First-principles data

At the r2SCAN with a full core hole level, an O atom (of a hydroxyl; neighbours Ga at 1.90 Å (which has 4 O), In at 2.21 Å (6 O); H at 0.976 Å; 0.98 Å from the defect) at interstitial H (charge +1; as a hydroxyl; nearest metals Ga at 2.4 Å, Ga at 2.7 Å, In at 2.8 Å, Ga at 3.1 Å and Ga at 3.4 Å) in In-Ga-Zn oxide (amorphous, 3:2:1 metal atomic ratio) (remark: such values missed their lab check; a learned potential made the glass) shows a ΔE_onset (O K-edge XAS, relative to the same atom without the defect) of 1.71 eV and a shift in the center of gravity of the O K-edge absorption relative to the same atom without the defect of 0.50 eV.
At the r2SCAN with half a core hole level, an O atom (of a hydroxyl; neighbours In at 2.14 Å (which has 6 O), In at 2.31 Å (6 O), In at 2.46 Å (6 O); H at 0.977 Å; 0.98 Å from the defect) at interstitial H (charge +1; as a hydroxyl; nearest metals In at 2.6 Å, In at 2.7 Å, In at 2.8 Å, Ga at 2.8 Å and In at 2.9 Å) in In-Ga-Zn oxide (amorphous, 3:1:2 metal atomic ratio) (remark: such values missed their lab check; a learned potential made the glass) shows a ΔE_onset (O K-edge XAS, relative to the same atom without the defect) of 2.19 eV and a shift in the center of gravity of the O K-edge absorption relative to the same atom without the defect of 1.55 eV.
At the r2SCAN with a full core hole level, an O atom (neighbours Zn at 1.99 Å (which has 4 O), Zn at 2.02 Å (4 O), Zn at 2.02 Å (4 O), In at 2.21 Å (5 O); 2.44 Å from the defect) at an O vacancy (charge +2; the missing O was bonded to 2 In and 2 Zn; nearest metals Zn at 2.0 Å, In at 2.4 Å, Zn at 2.6 Å, In at 2.9 Å and Zn at 3.3 Å) in amorphous In-Zn oxide (In:Zn = 1:5) (remark: such values missed their lab check; a learned potential made the glass) shows a ΔE_onset (O K-edge XAS, relative to the same atom without the defect) of -0.37 eV and a shift in the center of gravity of the O K-edge absorption relative to the same atom without the defect of 0.12 eV.
At the LAK with a full core hole on r2SCAN geometries level, an O atom (of a hydroxyl; neighbours Ga at 1.89 Å (which has 4 O), Ga at 2.00 Å (5 O); H at 0.967 Å; 0.97 Å from the defect) at interstitial H (charge +1; as a hydroxyl; nearest metals Ga at 2.5 Å, Ga at 2.5 Å, Ga at 2.7 Å, Ga at 2.8 Å and Ga at 3.1 Å) in amorphous In-Ga oxide (In:Ga = 1:5) (remark: such values missed their lab check; a learned potential made the glass) shows a ΔE_onset (O K-edge XAS, relative to the same atom without the defect) of 1.16 eV and a shift in the center of gravity of the O K-edge absorption relative to the same atom without the defect of 0.71 eV.
At the r2SCAN with a full core hole level, an O atom (neighbours Zn at 1.98 Å (which has 4 O), In at 2.08 Å (5 O), In at 2.13 Å (5 O), In at 2.54 Å (4 O); 3.09 Å from the defect) at an O vacancy (charge 0; the missing O was bonded to 3 In; nearest metals In at 1.9 Å, In at 2.0 Å, In at 2.1 Å, Zn at 2.9 Å and Ga at 3.4 Å) in amorphous InGaZnO₄ quenched at 3 K/ps (remark: such values missed their lab check; a learned potential made the glass) shows a ΔE_onset (O K-edge XAS, relative to the same atom without the defect) of -0.67 eV and a shift in the center of gravity of the O K-edge absorption relative to the same atom without the defect of 0.02 eV.
At the r2SCAN with half a core hole level, an O atom (neighbours Ga at 1.85 Å (which has 4 O), Zn at 1.92 Å (5 O), In at 2.04 Å (5 O); 3.28 Å from the defect) at an O vacancy (charge 0; the missing O was bonded to 1 In, 1 Ga and 2 Zn; nearest metals Ga at 1.6 Å, In at 1.6 Å, Zn at 2.7 Å, Zn at 2.9 Å and Ga at 3.1 Å) in In-Ga-Zn oxide (amorphous, 1:1:2 metal atomic ratio) (remark: such values missed their lab check; a learned potential made the glass) shows a ΔE_onset (O K-edge XAS, relative to the same atom without the defect) of -0.10 eV and a shift in the center of gravity of the O K-edge absorption relative to the same atom without the defect of 0.40 eV.
According to r2SCAN with a full core hole, an O atom (neighbours Ga at 1.86 Å (which has 4 O), Ga at 2.09 Å (4 O), In at 2.17 Å (6 O), In at 2.33 Å (6 O); 2.36 Å from the defect) at an O vacancy (charge 0; the missing O was bonded to 1 In and 2 Ga; nearest metals In at 1.5 Å, Ga at 1.6 Å, Ga at 2.4 Å, Zn at 2.7 Å and In at 3.4 Å) in In-Ga-Zn oxide (amorphous, 3:1:1 metal atomic ratio) (remark: such values missed their lab check; a learned potential made the glass) has a ΔE_onset (O K-edge XAS, relative to the same atom without the defect) of -0.11 eV and a shift in the center of gravity of the O K-edge absorption relative to the same atom without the defect of -0.31 eV.
At the LAK with a full core hole on r2SCAN geometries level, an O atom (neighbours Ga at 1.86 Å (which has 5 O), Ga at 1.88 Å (4 O), Ga at 2.01 Å (4 O); 2.1 Å from the defect) at an O vacancy (charge +2; the missing O was bonded to 3 Ga; nearest metals Ga at 1.9 Å, Ga at 2.2 Å, Ga at 2.9 Å, Ga at 3.0 Å and Ga at 3.2 Å) in Ga₂O₃ in the amorphous state (remark: such values missed their lab check; a learned potential made the glass; includes a lasting rearrangement of the glass) shows a ΔE_onset (O K-edge XAS, relative to the same atom without the defect) of 0.22 eV and a shift in the center of gravity of the O K-edge absorption relative to the same atom without the defect of -0.15 eV.
According to LAK with a full core hole on r2SCAN geometries, an O atom (neighbours Ga at 1.84 Å (which has 4 O), Ga at 1.87 Å (4 O), Ga at 1.97 Å (5 O); 3.14 Å from the defect) at an O vacancy (charge +2; the missing O was bonded to 3 Ga; nearest metals Ga at 1.5 Å, Ga at 2.0 Å, Ga at 2.8 Å, Ga at 3.0 Å and Ga at 3.4 Å) in amorphous Ga-Zn-O with Ga:Zn = 5:1 (remark: such values missed their lab check; a learned potential made the glass) has a ΔE_onset (O K-edge XAS, relative to the same atom without the defect) of -0.47 eV and a shift in the center of gravity of the O K-edge absorption relative to the same atom without the defect of 0.28 eV.
At the r2SCAN with a full core hole level, an O atom (neighbours Ga at 1.88 Å (which has 4 O), In at 2.06 Å (4 O), In at 2.23 Å (6 O); 1.68 Å from the defect) at an O vacancy (charge +2; the missing O was bonded to 1 In, 1 Ga and 1 Zn; nearest metals Ga at 1.9 Å, Zn at 2.0 Å, In at 2.6 Å, Ga at 3.3 Å and Ga at 3.3 Å) in amorphous In-Ga-Zn oxide (In:Ga:Zn = 2:1:2) (remark: such values missed their lab check; a learned potential made the glass; includes a lasting rearrangement of the glass) shows a ΔE_onset (O K-edge XAS, relative to the same atom without the defect) of 0.05 eV and a shift in the center of gravity of the O K-edge absorption relative to the same atom without the defect of 0.06 eV.
According to LAK with a full core hole on r2SCAN geometries, an O atom (neighbours In at 2.10 Å (which has 5 O), In at 2.15 Å (3 O), In at 2.20 Å (6 O); 3.15 Å from the defect) at an O vacancy (charge 0; the missing O was bonded to 3 In; nearest metals In at 1.6 Å, In at 2.0 Å, In at 2.4 Å, Zn at 3.1 Å and In at 3.5 Å) in amorphous In-Zn oxide (In:Zn = 2:1) (remark: such values missed their lab check; a learned potential made the glass) has a ΔE_onset (O K-edge XAS, relative to the same atom without the defect) of -0.21 eV and a shift in the center of gravity of the O K-edge absorption relative to the same atom without the defect of -0.21 eV.
At the r2SCAN with half a core hole level, an O atom (of a hydroxyl; neighbours Ga at 1.89 Å (which has 4 O), Zn at 2.15 Å (4 O), Zn at 2.15 Å (5 O); H at 0.977 Å; 0.98 Å from the defect) at interstitial H (charge +1; as a hydroxyl; nearest metals Ga at 2.3 Å, Zn at 2.6 Å, Zn at 2.6 Å, Ga at 3.1 Å and Zn at 3.1 Å) in amorphous Ga-Zn-O with Ga:Zn = 2:1 (remark: such values missed their lab check; a learned potential made the glass) shows a ΔE_onset (O K-edge XAS, relative to the same atom without the defect) of 2.19 eV and a shift in the center of gravity of the O K-edge absorption relative to the same atom without the defect of 1.07 eV.
At the r2SCAN with a full core hole level, an O atom (neighbours Ga at 1.90 Å (which has 4 O), Ga at 2.02 Å (5 O), In at 2.04 Å (4 O); 3.97 Å from the defect) at an O vacancy (charge +2; the missing O was bonded to 3 Ga; nearest metals Ga at 2.1 Å, Ga at 2.4 Å, Ga at 2.5 Å, In at 3.2 Å and Ga at 3.3 Å) in amorphous In-Ga-O with In:Ga = 1:2 (remark: such values missed their lab check; a learned potential made the glass) shows a ΔE_onset (O K-edge XAS, relative to the same atom without the defect) of -0.27 eV and a shift in the center of gravity of the O K-edge absorption relative to the same atom without the defect of -0.09 eV.
At the r2SCAN with half a core hole level, an O atom (neighbours In at 2.06 Å (which has 5 O), Zn at 2.10 Å (4 O), Zn at 2.15 Å (5 O), In at 2.29 Å (5 O); 2.8 Å from the defect) at an O vacancy (charge +2; the missing O was bonded to 2 In and 1 Zn; nearest metals Zn at 2.3 Å, In at 2.5 Å, In at 2.9 Å, Zn at 3.2 Å and In at 3.2 Å) in amorphous In-Zn-O with In:Zn = 5:1 (remark: such values missed their lab check; a learned potential made the glass) shows a ΔE_onset (O K-edge XAS, relative to the same atom without the defect) of -0.15 eV and a shift in the center of gravity of the O K-edge absorption relative to the same atom without the defect of -0.03 eV.
According to r2SCAN with a full core hole, an O atom (of a hydroxyl; neighbours Ga at 1.88 Å (which has 4 O), Zn at 2.07 Å (5 O), Zn at 2.27 Å (5 O); H at 1.001 Å; 1.0 Å from the defect) at interstitial H (charge +1; as a hydroxyl; nearest metals Ga at 2.2 Å, Zn at 2.4 Å, Zn at 2.5 Å, Zn at 2.6 Å and Ga at 2.7 Å) in amorphous Ga-Zn oxide (Ga:Zn = 1:1) (remark: such values missed their lab check; a learned potential made the glass) has a ΔE_onset (O K-edge XAS, relative to the same atom without the defect) of 1.94 eV and a shift in the center of gravity of the O K-edge absorption relative to the same atom without the defect of 0.84 eV.
According to LAK with a full core hole on r2SCAN geometries, a hydroxyl's O at interstitial H (charge +1) in amorphous In-Ga-Zn oxide (In:Ga:Zn = 1:4:1) (remark: such values missed their lab check; a learned potential made the glass; some sites include a lasting rearrangement of the glass) has a shift in the O K-edge absorption threshold from that of the same atom with no defect, average of 32 sites of 1.90 eV, a defect-induced shift of the O K-edge XAS onset for the same atom (lowest of 32 sites) of 1.17 eV, a maximum signed shift among 32 sites of the O K-edge NEXAFS onset from that of the same atom in the defect-free cell of 2.52 eV, a spread (1 s.d.) of the X-ray absorption onset shift at the oxygen K edge among 32 sites of 0.35 eV, an O K-edge XAS onset shift versus the same atom in the defect-free cell, averaged over 7 sites with 2 Ga neighbours of 1.69 eV and a mean change in the oxygen K-edge X-ray absorption onset energy of the same atom on introducing the defect (6 sites coordinated to 1 Ga and 1 Zn) of 2.04 eV.